Q: What does r2SCAN meta-GGA give for SrRuGa2 [R-3m] (remark: metallic, and in good metals electrons carry most of the heat)?
A: The ratio of bulk modulus to shear modulus is 2.18, the longitudinal elastic wave velocity (vl) is 4.40 km s⁻¹, the transverse elastic wave velocity vt is 2.35 km s⁻¹, the mean sound velocity vm is 2.62 km s⁻¹, the Debye temperature is 279 K and the lower limit of lattice thermal conductivity is 0.65 W/(m·K).

Task: estimate the r2SCAN meta-GGA result for Co₂Zr₂Sc₃ [C2/m] (remark: metallic, and in good metals electrons carry most of the heat).
Answer: ratio of bulk modulus to shear modulus 2.11, longitudinal elastic wave velocity (vl) 5.01 km s⁻¹, transverse elastic wave velocity vt 2.70 km s⁻¹, mean sound velocity vm 3.01 km s⁻¹, Debye temperature 333 K and lower limit of lattice thermal conductivity 0.80 W/(m·K)

Q: What does r2SCAN meta-GGA give for Mn₂Pr₄As₅ [P3̄m1] (remark: metallic, and in good metals electrons carry most of the heat)?
A: The ratio of bulk modulus to shear modulus is 1.53, the longitudinal elastic wave velocity (vl) is 4.68 km s⁻¹, the transverse elastic wave velocity vt is 2.76 km s⁻¹, the mean sound velocity vm is 3.06 km s⁻¹, the Debye temperature is 310 K and the lower limit of lattice thermal conductivity is 0.66 W/(m·K).

Task: estimate the r2SCAN meta-GGA result for PtBa₂Si₃ [Pmm2] (remark: metallic, and in good metals electrons carry most of the heat).
Answer: ratio of bulk modulus to shear modulus 1.72, longitudinal elastic wave velocity (vl) 4.43 km s⁻¹, transverse elastic wave velocity vt 2.53 km s⁻¹, mean sound velocity vm 2.81 km s⁻¹, Debye temperature 284 K and lower limit of lattice thermal conductivity 0.61 W/(m·K)